| Crystal | Space group | Case | Functional | Remark | Result |
|---|---|---|---|---|---|
| Cs$_{2}$Na$_{2}$Tc$_{2}$O$_{3}$(PO$_{4}$)$_{2}$ | R32 | - | HSE06 hybrid DFT | - | calculated smallest direct gap 3.10 eV; mass density 4.09 g cm⁻³; formation energy ΔE$_{cp}$ relative to the most competing phases 42 meV atom⁻¹ |
| MnCoB$_{3}$ | Cmcm | - | r2SCAN+DMFT at 600 K with a fixed double counting | - | smaller of the magnetic-ion shares of the valence and conduction band edge states in DMFT, taken as 0 when no gap exists or a wide band sets it 0.00 % |
| Cs$_{2}$TeI$_{4}$Cl$_{2}$ | C2/m | - | derived from r2SCAN and from the RPA on the volume (on r2SCAN's orbitals) | - | RPA contraction 6.0 % |
| ZrNbMn$_{4}$ | R3m | - | r2SCAN meta-GGA | - | net spin moment 0.77 μB/atom |
| Co$_{3}$Si$_{4}$O$_{10}$F$_{2}$ | P$\bar{1}$ | - | r2SCAN+U+rVV10 | - | mass density 3.60 g cm⁻³; formation energy ΔE$_{cp}$ relative to the most competing phases -15 meV atom⁻¹ |
| Ba$_{2}$Si(BF$_{4}$)$_{2}$F$_{6}$ | P1 | gap: HSE06, wavelength: 258, thickness: 500 | r2SCAN with independent particles and HSE06's gap, where absorption reaches 1 per μm | 0.64 eV above the gap | photon energy at which the absorption coefficient reaches 1 μm⁻¹ 11.00 eV |
| TbMo$_{2}$Fe$_{10}$ | Immm | - | GGA-PBEsol | - | cell volume per atom 12.6 Å^3/atom |
| Hf2Zr2Mo3Mn5 | R-3m | - | r2SCAN meta-GGA | - | mass density 8.99 g cm⁻³; formation energy ΔE$_{cp}$ relative to the most competing phases 32 meV atom⁻¹; cohesive energy 4.90 eV atom⁻¹; electronic DOS g(E$_{F}$) 0.67 per eV per atom |
| TlYNbO$_{2}$ | P3 | - | r2SCAN meta-GGA | - | formation energy -2.20 eV atom⁻¹ |
| HfTiMnNiSi$_{2}$ | P2$_{1}$/m | - | PBEsol+DMFT at 600 K with a fixed double counting | - | smaller of the magnetic-ion shares of the valence and conduction band edge states in DMFT, taken as 0 when no gap exists or a wide band sets it 0.00 % |
| Cu3Fe3Sc5CrO15 | P31m | - | r2SCAN+U+rVV10 | - | cell volume per atom 11.7 Å^3/atom |
| Na$_{2}$MgSc$_{2}$Te$_{5}$ | P3m1 | - | r2SCAN meta-GGA | - | G 17 GPa; modulus of elasticity in tension 43 GPa |